Relaxed structures from a DFT study of these cases, among others:
- dicarbonyl(cyclopentadienyl)(ethyl)ruthenium adsorbed on a full inhibitor layer of acetic acid (bound by AcOH + OH* → C2H3O2* + H2O; 3.4 per nm²) on amorphous SiO2 with 4.1 OH per nm²
- the reaction O-H* + RuCpEt(CO)2 → O-RuEt(CO)2* + CpH (RuCpEt(CO)2 = dicarbonyl(cyclopentadienyl)(ethyl)ruthenium) at a full inhibitor layer of acetic acid (bound by AcOH + OH* → C2H3O2* + H2O; 3.4 per nm²) on amorphous SiO2 with 4.1 OH per nm²
- the reaction RuCpEt(CO)2 → Ru(C5H5)Et(CO)* + CO (RuCpEt(CO)2 = dicarbonyl(cyclopentadienyl)(ethyl)ruthenium) at a full inhibitor layer of acetic acid (bound by AcOH + OH* → C2H3O2* + H2O; 3.4 per nm²) on amorphous SiO2 with 4.1 OH per nm²
- the reaction [C2H3O2]* + RuCpEt(CO)2 → [C2H3O2]Ru(C5H5)Et(CO)* + CO (RuCpEt(CO)2 = dicarbonyl(cyclopentadienyl)(ethyl)ruthenium) at a full inhibitor layer of acetic acid (bound by AcOH + OH* → C2H3O2* + H2O; 3.4 per nm²) on amorphous SiO2 with 4.1 OH per nm²
- the reaction O-H* + RuCpEt(CO)2 → O-Ru(C5H5)(CO)2* + C2H6 (RuCpEt(CO)2 = dicarbonyl(cyclopentadienyl)(ethyl)ruthenium) at a full inhibitor layer of acetic acid (bound by AcOH + OH* → C2H3O2* + H2O; 3.4 per nm²) on amorphous SiO2 with 4.1 OH per nm²
- dicarbonyl(cyclopentadienyl)(ethyl)ruthenium adsorbed on a full inhibitor layer of acetic acid (bound by AcOH + OH* → C2H3O2* + H2O; 3.4 per nm²), less one molecule per cell, on amorphous SiO2 with 4.1 OH per nm²
- the reaction O-H* + RuCpEt(CO)2 → O-RuEt(CO)2* + CpH (RuCpEt(CO)2 = dicarbonyl(cyclopentadienyl)(ethyl)ruthenium) at a full inhibitor layer of acetic acid (bound by AcOH + OH* → C2H3O2* + H2O; 3.4 per nm²), less one molecule per cell, on amorphous SiO2 with 4.1 OH per nm²
- the reaction O-H* + RuCpEt(CO)2 → O-Ru(C5H5)(CO)2* + C2H6 (RuCpEt(CO)2 = dicarbonyl(cyclopentadienyl)(ethyl)ruthenium) at a full inhibitor layer of acetic acid (bound by AcOH + OH* → C2H3O2* + H2O; 3.4 per nm²), less one molecule per cell, on amorphous SiO2 with 4.1 OH per nm²

They can include metastable forms and reference structures, such as a clean host or a free molecule. Learned potentials proposed many of the starting structures, and made any amorphous part.

A slab (C17H26O67RuSi29), relaxed in r2SCAN+rVV10 with the first 34 atoms held:
140
Lattice="12.0481 0 0 -0.1842 12.0409 0 0 0 30" pbc="T T F"
H 6.495 8.504 6
H 1.397 2.37 6.221
H 5.891 4.253 6.189
H 11.44 11.547 6.235
O 0.269 11.591 6.618
O 0.771 2.226 6.933
O 8.161 3.645 7.092
H 10.633 4.226 7.212
Si 6.606 3.958 7.436
Si 6.571 8.685 7.449
Si 0.771 0.764 7.654
O 7.192 10.182 7.744
H 2.94 4.14 7.884
Si 9.444 3.98 8.027
O 5.941 2.668 8.148
O 7.549 7.546 8.092
O 5.076 8.57 8.086
O 2.237 0.405 8.21
O 6.488 5.182 8.481
O 9.145 0.083 8.704
O 11.695 0.874 8.784
O 9.067 5.368 8.81
O 3.884 10.753 8.875
O 9.703 2.679 8.951
Si 7.654 6.183 8.968
Si 7.948 10.878 9.001
Si 3.326 0.06 9.346
Si 10.2 1.178 9.301
Si 4.285 9.267 9.312
O 8.806 9.659 9.647
O 2.968 8.441 9.835
O 6.863 11.426 10.101
O 5.329 9.28 10.562
O 2.308 11.819 10.685
Si 3.001 4.299 9.33
O 2.978 5.891 9.486
O 4.466 1.168 9.661
Si 5.351 2.522 9.66
O 4.377 3.757 9.984
O 1.801 3.564 10.135
O 7.324 6.448 10.525
Si 2.833 7.03 10.593
O 6.514 2.629 10.799
O 10.327 1.101 10.906
Si 9.22 9.473 11.207
O 1.401 6.802 11.322
O 11.737 3.28 11.546
O 10.707 10.011 11.464
O 4.135 7.04 11.58
O 9.024 3.186 11.729
Si 1.309 3.316 11.662
O 9.026 7.964 11.726
Si 7.117 11.466 11.71
Si 10.442 2.389 11.893
Si 4.98 8.407 11.92
Si 7.594 2.458 11.988
Si 7.689 7.073 11.966
Si 2.007 0.289 12.137
O 7.887 0.871 12.116
O 8.223 10.379 12.082
O 1.967 1.925 12.222
O 0.316 11.835 12.375
O 6.421 7.959 12.507
O 1.736 4.58 12.61
O 5.889 11.175 12.723
Si 1.19 6.113 12.793
Si 11.404 10.615 12.79
O 3.987 9.247 12.876
O 8.002 5.943 13.064
O 2.75 11.614 13.258
O 10.666 1.884 13.399
O 11.734 6.056 13.422
O 0.209 9.371 13.357
O 7.123 2.857 13.5
O 1.928 7.22 13.739
H 4.551 6.31 13.795
O 10.296 11.295 13.793
Si 3.361 10.271 13.965
H 5.721 5.084 14.316
Si 10.279 0.729 14.442
Si 1.127 8.508 14.381
Si 5.927 11.284 14.363
C 5.096 5.912 14.65
O 6.198 0.805 14.709
Si 8.342 5.946 14.665
Si 7.375 1.882 14.781
Si 11.266 6.519 14.925
O 9.702 6.826 14.911
O 2.27 9.519 14.89
O 7.219 10.43 14.911
O 4.533 10.765 14.944
O 8.79 1.129 14.969
H 4.494 2.872 15.116
O 8.484 4.5 15.266
C 5.86 7.025 15.311
H 4.337 5.563 15.35
O 7.206 6.896 15.409
O 0.078 7.822 15.41
O 11.298 0.903 15.714
O 1.671 4.799 15.671
O 5.326 8.003 15.762
H 9.532 9.829 15.944
H 1.722 1.522 16.084
O 11.593 5.393 16.089
O -0.102 10.888 16.104
C 0.201 0.04 16.18
O 7.049 2.625 16.249
C 4.614 2.886 16.204
C 7.535 10.512 16.246
C 0.829 5.125 16.469
H 8.387 8.61 16.469
H 4.516 1.857 16.551
C 5.958 3.388 16.551
H 3.857 3.535 16.634
C 8.687 9.649 16.61
C 1.357 0.767 16.784
H 2.14 0.06 17.046
O 6.914 11.234 16.984
O 6.216 4.452 17.092
Ru 8.376 4.113 17.346
C 10.008 3.362 17.602
H 8.969 9.824 17.644
H 1.015 1.301 17.672
O 11.007 2.858 17.87
C 1.056 5.329 17.929
C 9.08 5.605 18.089
H 1.013 6.404 18.12
H 2.032 4.949 18.219
H 0.268 4.867 18.52
O 9.535 6.554 18.553
H 7.424 1.218 18.745
C 7.04 2.151 19.135
C 7.832 3.377 19.34
H 4.939 1.685 19.473
C 5.755 2.396 19.513
H 8.771 3.247 19.879
C 6.881 4.333 19.943
C 5.658 3.751 20.018
H 7.138 5.336 20.255
H 4.754 4.214 20.39

A slab (C19H32O67RuSi29), relaxed in r2SCAN+rVV10 with the first 34 atoms held:
148
Lattice="12.0481 0 0 -0.1842 12.0409 0 0 0 30" pbc="T T F"
H 6.495 8.504 6
H 1.397 2.37 6.221
H 5.891 4.253 6.189
H 11.44 11.547 6.236
O 0.269 11.591 6.618
O 0.771 2.226 6.933
O 8.161 3.645 7.092
H 10.633 4.226 7.212
Si 6.606 3.958 7.436
Si 6.571 8.685 7.449
Si 0.771 0.764 7.654
O 7.192 10.182 7.744
H 2.94 4.14 7.884
Si 9.444 3.98 8.027
O 5.941 2.668 8.148
O 7.549 7.546 8.092
O 5.076 8.57 8.086
O 2.237 0.405 8.21
O 6.488 5.182 8.481
O 9.145 0.083 8.704
O 11.695 0.874 8.784
O 9.067 5.368 8.81
O 3.884 10.753 8.875
O 9.703 2.679 8.951
Si 7.654 6.183 8.968
Si 7.948 10.878 9.001
Si 3.326 0.06 9.346
Si 10.2 1.178 9.301
Si 4.285 9.267 9.312
O 8.806 9.659 9.647
O 2.968 8.441 9.835
O 6.863 11.426 10.101
O 5.329 9.28 10.562
O 2.308 11.819 10.685
Si 3.01 4.301 9.324
O 3.032 5.896 9.451
O 4.475 1.162 9.661
Si 5.352 2.52 9.656
O 4.371 3.744 9.992
O 1.795 3.587 10.128
O 7.346 6.413 10.541
Si 2.842 7.02 10.567
O 6.537 2.659 10.769
O 10.318 1.092 10.912
O 1.386 6.758 11.234
Si 9.203 9.473 11.215
O 10.693 9.99 11.484
O 11.744 3.262 11.557
O 4.114 7.039 11.588
O 9.054 3.186 11.74
Si 1.317 3.316 11.654
O 9.003 7.968 11.739
Si 7.106 11.482 11.707
Si 10.458 2.37 11.911
Si 4.963 8.404 11.923
Si 7.602 2.493 11.967
Si 7.682 7.054 11.987
Si 1.981 0.287 12.128
O 7.851 0.9 12.114
O 8.219 10.403 12.086
O 1.969 1.925 12.211
O 0.278 11.84 12.296
O 6.402 7.941 12.493
O 1.722 4.586 12.602
Si 1.183 6.13 12.728
O 5.866 11.185 12.7
Si 11.393 10.636 12.788
O 3.995 9.253 12.897
O 8.007 5.974 13.144
O 2.712 11.579 13.223
O 11.716 6.111 13.334
O 10.687 1.878 13.438
O 0.175 9.414 13.428
O 7.134 2.961 13.462
O 1.927 7.283 13.609
O 10.29 11.297 13.815
Si 3.332 10.275 13.97
H 5.753 5.4 14.255
Si 5.848 11.368 14.326
Si 10.18 0.725 14.436
Si 1.137 8.497 14.359
H 4.205 6.283 14.453
O 6.061 0.908 14.595
Si 7.272 1.938 14.714
O 8.667 1.134 14.841
Si 8.275 6.184 14.761
C 5.173 6.06 14.898
Si 11.274 6.521 14.857
O 9.736 6.926 14.9
O 2.263 9.501 14.91
O 7.166 10.592 14.937
O 4.475 10.848 14.939
C 5.862 7.353 15.24
O 7.212 7.387 15.212
O 0.918 0.208 15.273
O 1.67 5.131 15.356
O 0.131 7.762 15.407
H 4.418 2.957 15.483
O 5.254 8.331 15.588
O 8.185 4.935 15.699
O 11.526 5.185 15.842
H 4.98 5.546 15.844
O 10.893 0.745 15.936
C 0.716 4.639 15.908
H 9.441 9.932 15.9
C 0.11 0.307 16.161
O 7.056 2.676 16.159
H 1.561 2.744 16.279
C 7.49 10.727 16.251
C 4.666 2.721 16.522
H 4.608 1.636 16.619
H 8.302 8.835 16.63
C 8.643 9.871 16.641
C 0.798 3.385 16.716
H 9.333 3.359 16.725
H 11.887 2.881 16.767
C 6.049 3.18 16.828
O 6.889 11.48 16.98
H 3.967 3.219 17.186
H 8.992 10.141 17.634
C 0.161 12.015 17.596
H 1.107 3.641 17.733
O 6.275 3.993 17.721
C 9.405 3.184 17.79
H 11.683 11.083 17.822
H 1.223 11.874 17.777
Ru 8.054 5.251 17.912
H 9.098 1.066 17.95
C 9.408 6.447 18.117
C 6.915 6.672 18.086
H 11.976 0.745 18.245
O 10.243 7.236 18.236
O 6.227 7.554 18.344
H 10.958 4.605 18.355
C 8.859 1.984 18.504
H 7.767 1.96 18.595
C 10.296 3.799 18.63
C 9.519 2.036 19.838
C 10.345 3.102 19.9
C 7.675 4.999 19.982
H 7.883 3.933 20.132
H 6.599 5.135 20.127
H 9.322 1.332 20.634
H 10.942 3.407 20.749
H 8.25 6.907 20.838
H 9.525 5.696 20.885
C 8.446 5.841 20.978
H 8.171 5.594 22.01

A slab (C14H26O67RuSi29), relaxed in r2SCAN+rVV10 with the first 34 atoms held:
137
Lattice="12.0481 0 0 -0.1842 12.0409 0 0 0 30" pbc="T T F"
H 6.495 8.504 6
H 1.397 2.37 6.221
H 5.891 4.253 6.189
H 11.44 11.547 6.235
O 0.269 11.591 6.618
O 0.771 2.226 6.933
O 8.161 3.645 7.092
H 10.633 4.226 7.212
Si 6.606 3.958 7.436
Si 6.571 8.685 7.449
Si 0.771 0.764 7.654
O 7.192 10.182 7.744
H 2.94 4.14 7.884
Si 9.444 3.98 8.027
O 5.941 2.668 8.148
O 7.549 7.546 8.092
O 5.076 8.57 8.086
O 2.237 0.405 8.21
O 6.488 5.182 8.481
O 9.145 0.083 8.704
O 11.695 0.874 8.784
O 9.067 5.368 8.81
O 3.884 10.753 8.875
O 9.703 2.679 8.951
Si 7.654 6.183 8.968
Si 7.948 10.878 9.001
Si 3.326 0.06 9.346
Si 10.2 1.178 9.301
Si 4.285 9.267 9.312
O 8.806 9.659 9.647
O 2.968 8.441 9.835
O 6.863 11.426 10.101
O 5.329 9.28 10.562
O 2.308 11.819 10.685
Si 3.004 4.296 9.326
O 3.014 5.891 9.455
O 4.475 1.162 9.66
Si 5.353 2.52 9.659
O 4.371 3.746 9.99
O 1.793 3.578 10.131
O 7.323 6.434 10.531
Si 2.847 7.019 10.569
O 6.529 2.652 10.784
O 10.317 1.09 10.912
Si 9.21 9.474 11.213
O 1.403 6.771 11.265
O 10.697 9.991 11.492
O 11.744 3.253 11.565
O 4.135 7.032 11.572
O 9.043 3.177 11.749
Si 1.317 3.304 11.659
O 9.001 7.966 11.732
Si 7.106 11.471 11.709
Si 10.452 2.364 11.917
Si 4.964 8.406 11.919
Si 7.594 2.477 11.985
Si 7.665 7.076 11.97
Si 1.994 0.282 12.136
O 7.849 0.884 12.12
O 8.228 10.401 12.086
O 1.979 1.918 12.211
O 0.295 11.827 12.307
O 6.405 7.97 12.508
O 1.734 4.574 12.603
Si 1.192 6.11 12.743
O 5.871 11.149 12.702
Si 11.405 10.628 12.798
O 3.975 9.22 12.899
O 7.947 5.973 13.113
O 2.739 11.575 13.224
O 11.717 6.098 13.323
O 10.677 1.867 13.437
O 0.196 9.392 13.406
O 7.129 2.918 13.487
O 1.935 7.235 13.665
O 10.328 11.292 13.85
Si 3.335 10.262 13.97
H 4.343 6.61 14.118
H 5.661 5.425 14.307
Si 5.881 11.307 14.336
Si 1.136 8.479 14.363
Si 10.209 0.727 14.467
O 6.104 0.84 14.619
Si 7.291 1.901 14.749
Si 8.293 6.134 14.702
C 5.058 6.176 14.817
Si 11.243 6.528 14.83
O 9.706 6.958 14.802
O 8.692 1.113 14.887
O 2.257 9.494 14.91
O 7.189 10.496 14.923
O 4.51 10.76 14.94
H 4.474 2.954 15.063
O 1.014 0.474 15.206
O 7.214 7.201 15.4
O 0.104 7.761 15.394
O 1.538 4.937 15.461
C 5.854 7.28 15.454
O 8.317 4.822 15.566
H 4.46 5.71 15.6
O 10.965 0.78 15.94
O 11.4 5.239 15.867
H 9.414 9.766 15.883
O 5.349 8.202 16.032
C 0.221 0.442 16.113
C 0.546 4.649 16.089
O 6.991 2.676 16.166
C 4.579 2.901 16.15
C 7.493 10.636 16.251
H 4.451 1.851 16.419
C 5.936 3.361 16.552
H 3.823 3.53 16.61
C 8.655 9.804 16.664
H 8.291 8.784 16.799
O 6.858 11.371 16.963
H 1.364 2.999 17.146
H 11.617 3.075 17.15
C 0.494 3.648 17.194
O 6.092 4.351 17.264
C 0.518 0.018 17.512
H 9.426 3.333 17.48
Ru 7.962 5.375 17.563
H 9.056 10.174 17.604
H -0.1 11.067 17.666
H 1.407 12.002 17.667
C 9.452 6.39 17.852
H 0.5 4.186 18.145
O 10.366 7.052 18.086
H 0.045 0.687 18.23
C 8.876 3.691 18.357
H 8.038 3.015 18.544
C 7.383 5.904 19.231
H 10.565 4.53 19.433
C 9.745 3.825 19.581
H 10.188 2.856 19.84
O 7.01 6.268 20.257
H 9.174 4.159 20.449

A slab (C10H22O65Si29), relaxed in r2SCAN+rVV10 with the first 34 atoms held:
126
Lattice="12.0481 0 0 -0.1842 12.0409 0 0 0 27.5" pbc="T T F"
H 6.495 8.504 6
H 1.397 2.37 6.221
H 5.891 4.253 6.189
H 11.44 11.547 6.235
O 0.269 11.591 6.618
O 0.771 2.226 6.933
O 8.161 3.645 7.092
H 10.633 4.226 7.212
Si 6.606 3.958 7.436
Si 6.571 8.685 7.449
Si 0.771 0.764 7.654
O 7.192 10.182 7.743
H 2.94 4.14 7.884
Si 9.444 3.98 8.027
O 5.941 2.668 8.148
O 7.549 7.546 8.092
O 5.076 8.57 8.086
O 2.237 0.405 8.21
O 6.488 5.182 8.481
O 9.145 0.083 8.704
O 11.695 0.874 8.784
O 9.067 5.368 8.81
O 3.884 10.753 8.875
O 9.703 2.679 8.951
Si 7.654 6.183 8.968
Si 7.948 10.878 9
Si 3.326 0.06 9.347
Si 10.2 1.178 9.301
Si 4.285 9.267 9.312
O 8.806 9.659 9.647
O 2.968 8.441 9.835
O 6.863 11.426 10.101
O 5.329 9.28 10.562
O 2.308 11.819 10.685
Si 2.987 4.284 9.333
O 2.948 5.878 9.498
O 4.472 1.166 9.659
Si 5.35 2.523 9.656
O 4.37 3.754 9.985
O 1.79 3.536 10.13
O 7.304 6.457 10.518
Si 2.83 7.031 10.59
O 6.537 2.649 10.766
O 10.333 1.101 10.906
Si 9.201 9.471 11.215
O 1.394 6.85 11.327
O 10.69 9.98 11.486
O 11.743 3.276 11.582
O 4.129 7.033 11.58
Si 1.315 3.3 11.67
O 9.002 7.96 11.739
Si 7.105 11.478 11.711
O 9.047 3.172 11.766
Si 10.463 2.364 11.928
Si 4.969 8.399 11.919
Si 7.6 2.461 11.966
Si 7.663 7.074 11.959
Si 1.996 0.283 12.136
O 7.895 0.878 12.075
O 8.195 10.373 12.091
O 1.973 1.914 12.223
O 0.302 11.815 12.291
O 6.404 7.949 12.524
O 1.769 4.596 12.565
O 5.876 11.243 12.743
Si 1.192 6.104 12.763
Si 11.434 10.601 12.78
O 3.996 9.23 12.9
O 7.966 5.913 13.031
O 2.749 11.579 13.227
O 0.277 9.363 13.32
O 10.726 1.801 13.413
O 11.732 6.071 13.384
O 7.06 2.856 13.452
O 1.937 7.153 13.776
O 10.348 11.223 13.845
H 5.642 4.909 13.978
Si 3.343 10.27 13.968
Si 10.236 0.675 14.437
H 4.989 6.488 14.393
Si 1.146 8.473 14.358
Si 5.884 11.359 14.381
Si 8.54 5.706 14.524
O 9.205 4.242 14.62
O 6.126 0.861 14.798
O 8.701 1.046 14.794
Si 7.337 1.916 14.755
C 5.192 5.488 14.785
Si 11.266 6.515 14.89
O 9.685 6.821 14.856
O 2.287 9.465 14.906
O 7.154 10.462 14.934
O 4.524 10.741 14.955
O 0.645 3.731 15.087
H 4.257 5.036 15.104
O 0.94 0.085 15.249
O 0.041 7.843 15.375
H 9.367 3.889 15.525
O 7.402 5.969 15.667
H 9.436 9.577 15.71
O 10.956 0.752 15.926
C 6.114 5.609 15.956
C 0.167 0.303 16.147
O 7.163 2.807 16.12
C 0.226 4.251 16.085
O 11.548 5.403 16.068
C 7.604 10.533 16.221
H 8.242 8.525 16.432
C 8.672 9.528 16.486
O 7.16 11.325 17.013
O 9.145 3.217 17.077
O 5.794 5.47 17.103
C 7.966 2.954 17.195
H 1.12 2.931 17.483
C 0.399 3.743 17.478
H 9.098 9.691 17.472
C 0.442 0.064 17.596
H 1.513 0.036 17.772
H 11.477 3.396 17.84
H -0.165 11.13 17.856
H 0.725 4.55 18.134
H 11.998 0.807 18.22
H 6.826 1.782 18.516
C 7.241 2.791 18.479
H 6.408 3.497 18.492
H 7.909 2.966 19.316

A slab (C19H32O67RuSi29), relaxed in r2SCAN+rVV10 with the first 34 atoms held:
148
Lattice="12.0481 0 0 -0.1842 12.0409 0 0 0 30" pbc="T T F"
H 6.495 8.504 6
H 1.397 2.37 6.221
H 5.891 4.253 6.189
H 11.44 11.547 6.235
O 0.269 11.591 6.618
O 0.771 2.226 6.933
O 8.161 3.645 7.092
H 10.633 4.226 7.212
Si 6.606 3.958 7.436
Si 6.571 8.685 7.449
Si 0.771 0.764 7.654
O 7.192 10.182 7.744
H 2.94 4.14 7.884
Si 9.444 3.98 8.027
O 5.941 2.668 8.148
O 7.549 7.546 8.092
O 5.076 8.57 8.086
O 2.237 0.405 8.21
O 6.488 5.182 8.481
O 9.145 0.083 8.704
O 11.695 0.874 8.784
O 9.067 5.368 8.81
O 3.884 10.753 8.875
O 9.703 2.679 8.951
Si 7.654 6.183 8.968
Si 7.948 10.878 9.001
Si 3.326 0.06 9.346
Si 10.2 1.178 9.301
Si 4.285 9.267 9.312
O 8.806 9.659 9.647
O 2.968 8.441 9.835
O 6.863 11.426 10.101
O 5.329 9.28 10.562
O 2.308 11.819 10.685
Si 2.984 4.303 9.332
O 2.965 5.896 9.49
O 4.471 1.168 9.662
Si 5.345 2.53 9.656
O 4.358 3.755 9.981
O 1.777 3.59 10.144
O 7.286 6.478 10.509
Si 2.836 7.033 10.601
O 6.527 2.681 10.768
O 10.334 1.103 10.905
Si 9.217 9.468 11.212
O 1.424 6.823 11.366
O 10.722 9.94 11.482
O 11.734 3.288 11.586
O 4.139 7.039 11.588
Si 1.306 3.326 11.677
O 8.989 7.964 11.744
Si 7.122 11.478 11.705
O 9.043 3.175 11.769
Si 10.459 2.367 11.928
Si 4.962 8.412 11.923
O 7.883 0.89 12.03
Si 7.591 2.471 11.962
Si 7.647 7.08 11.955
Si 1.995 0.307 12.127
O 8.242 10.403 12.088
O 1.973 1.935 12.207
O 0.301 11.838 12.272
O 6.398 7.969 12.534
O 1.742 4.583 12.633
O 5.909 11.211 12.748
Si 1.214 6.115 12.826
Si 11.474 10.592 12.756
O 3.957 9.245 12.884
O 7.931 5.886 12.993
O 2.735 11.617 13.244
O 0.385 9.407 13.292
O 10.744 1.791 13.406
O 11.731 6.097 13.39
O 7.054 2.829 13.458
O 1.954 7.206 13.804
O 10.408 11.191 13.846
H 5.535 4.599 13.917
Si 3.347 10.304 13.954
H 5.257 6.316 14.122
Si 10.234 0.639 14.399
Si 1.154 8.502 14.396
Si 5.921 11.323 14.385
Si 8.518 5.659 14.481
O 8.671 0.935 14.649
O 9.254 4.229 14.552
C 5.199 5.354 14.631
Si 7.352 1.86 14.739
O 6.128 0.822 14.812
O 9.616 6.826 14.801
H 4.175 5.137 14.923
Si 11.202 6.572 14.862
O 4.544 10.718 14.935
O 3.615 2.446 14.959
O 2.286 9.54 14.962
O 7.156 10.396 14.956
O -0.038 7.91 15.326
O 0.929 0.603 15.369
H 9.446 3.886 15.457
O 1.495 4.951 15.575
O 7.36 5.835 15.617
H 9.44 9.397 15.608
C 6.094 5.338 15.829
H 5.11 7.917 15.845
O 10.823 0.804 15.925
C 3.216 2.456 16.013
O 7.298 2.71 16.121
O 11.425 5.469 16.074
C 0.092 0.788 16.222
C 7.732 10.515 16.192
C 0.596 4.972 16.382
C 8.74 9.45 16.441
H 8.234 8.482 16.484
H 3.177 6.204 16.643
H 2.56 11.706 16.727
C 4.638 7.9 16.818
O 5.788 4.97 16.925
O 9.286 3.202 17.021
O 7.424 11.394 16.957
C 8.136 2.847 17.174
C 3.577 7.027 17.21
Ru 2.775 9.158 17.306
H 5.024 11.7 17.323
H 9.266 9.637 17.373
C 0.311 1.009 17.679
C 2.907 11.257 17.667
C 0.676 4.517 17.797
C 1.033 9.289 17.828
H 5.687 9.569 17.842
H 1.313 1.382 17.862
C 4.942 8.791 17.863
H 11.843 3.927 18.047
H 1.596 3.966 17.967
H 11.59 1.671 18.07
C 4.247 11.855 18.069
H 0.199 0.043 18.178
H 4.336 0.9 18.208
O -0.058 9.357 18.231
H 0.647 5.407 18.431
H 2.18 11.53 18.431
H 7.126 1.521 18.452
C 7.476 2.555 18.468
C 3.19 7.432 18.516
H 6.599 3.199 18.553
C 4.012 8.546 18.928
H 4.613 11.448 19.016
H 2.423 6.976 19.124
H 8.163 2.72 19.292
H 4.007 9.019 19.898

A slab (C18H32O66RuSi29), relaxed in r2SCAN+rVV10 with the first 34 atoms held:
146
Lattice="12.0481 0 0 -0.1842 12.0409 0 0 0 30" pbc="T T F"
H 6.495 8.504 6
H 1.397 2.37 6.221
H 5.891 4.253 6.189
H 11.44 11.547 6.235
O 0.269 11.591 6.618
O 0.771 2.226 6.933
O 8.161 3.645 7.092
H 10.633 4.226 7.212
Si 6.606 3.958 7.436
Si 6.571 8.685 7.449
Si 0.771 0.764 7.654
O 7.192 10.182 7.744
H 2.94 4.14 7.884
Si 9.444 3.98 8.027
O 5.941 2.668 8.148
O 7.549 7.546 8.092
O 5.076 8.57 8.086
O 2.237 0.405 8.21
O 6.488 5.182 8.481
O 9.145 0.083 8.704
O 11.695 0.874 8.784
O 9.067 5.368 8.81
O 3.884 10.753 8.875
O 9.703 2.679 8.951
Si 7.654 6.183 8.968
Si 7.948 10.878 9.001
Si 3.326 0.06 9.346
Si 10.2 1.178 9.301
Si 4.285 9.267 9.312
O 8.806 9.659 9.647
O 2.968 8.441 9.835
O 6.863 11.426 10.101
O 5.329 9.28 10.562
O 2.308 11.819 10.685
Si 2.985 4.303 9.334
O 2.955 5.896 9.491
O 4.469 1.169 9.66
Si 5.346 2.528 9.656
O 4.363 3.757 9.981
O 1.782 3.589 10.154
O 7.278 6.478 10.507
Si 2.834 7.033 10.603
O 6.527 2.665 10.771
O 10.335 1.102 10.905
Si 9.215 9.464 11.214
O 1.424 6.828 11.375
O 10.718 9.935 11.498
O 11.736 3.282 11.591
O 4.14 7.032 11.584
Si 1.307 3.325 11.686
O 8.982 7.959 11.739
Si 7.125 11.478 11.703
O 9.044 3.177 11.759
Si 10.456 2.365 11.926
Si 4.958 8.409 11.921
O 7.896 0.885 12.048
Si 7.598 2.465 11.963
Si 7.636 7.081 11.953
Si 1.992 0.305 12.128
O 8.237 10.397 12.087
O 1.975 1.934 12.215
O 0.297 11.836 12.27
O 6.391 7.971 12.537
O 1.735 4.585 12.645
O 5.901 11.217 12.732
Si 1.207 6.119 12.833
Si 11.47 10.594 12.769
O 3.939 9.237 12.871
O 7.912 5.886 12.992
O 2.741 11.615 13.235
O 0.384 9.413 13.309
O 10.718 1.797 13.41
O 11.727 6.096 13.402
O 7.071 2.83 13.46
O 1.945 7.199 13.824
Si 3.348 10.302 13.944
O 10.399 11.201 13.853
H 5.685 4.66 13.982
Si 10.238 0.648 14.42
H 4.902 6.163 14.428
Si 1.151 8.504 14.415
Si 5.92 11.327 14.369
Si 8.494 5.707 14.487
O 9.204 4.266 14.593
O 8.682 0.951 14.729
Si 7.351 1.867 14.747
O 6.126 0.828 14.793
C 5.2 5.181 14.807
O 9.601 6.875 14.764
Si 11.181 6.592 14.861
O 7.182 10.418 14.921
O 4.557 10.699 14.913
O 2.292 9.543 14.962
H 4.318 4.635 15.132
O 0.958 0.461 15.281
O -0.048 7.917 15.337
H 9.399 3.934 15.5
O 7.346 5.949 15.621
O 1.418 4.89 15.709
H 9.454 9.585 15.749
O 10.894 0.827 15.92
C 6.148 5.358 15.951
H 5.235 8.062 15.97
O 7.257 2.725 16.127
O 11.342 5.494 16.084
C 0.173 0.725 16.161
C 7.575 10.468 16.229
H 3.187 6.298 16.304
C 0.473 4.945 16.457
H 8.298 8.505 16.497
C 8.688 9.526 16.523
C 4.639 7.935 16.864
H 2.562 11.764 16.872
C 3.528 7.03 17.016
O 7.034 11.202 17.02
O 9.23 3.22 17.056
O 5.931 5.082 17.094
C 8.085 2.849 17.191
H 4.217 11.308 17.221
Ru 2.724 9.13 17.255
H 9.109 9.732 17.502
C 0.487 0.949 17.599
C 3.187 11.187 17.56
H 1.495 1.335 17.713
C 1.01 9.421 17.794
C 0.421 4.458 17.865
H 11.59 3.828 17.996
C 4.803 8.671 18.046
H 11.794 1.6 18.054
H 1.336 3.934 18.126
H 0.25 12.022 18.103
H 5.525 9.457 18.209
O -0.077 9.562 18.194
C 3.002 7.244 18.31
H 7.096 1.471 18.433
C 7.421 2.513 18.473
H 0.28 5.322 18.518
H 6.529 3.134 18.567
H 2.172 6.719 18.756
C 3.755 8.298 18.949
C 3.077 11.693 18.988
H 3.491 0.724 19.061
H 8.097 2.676 19.307
H 2.085 11.539 19.42
H 3.786 11.179 19.642
H 3.627 8.65 19.96
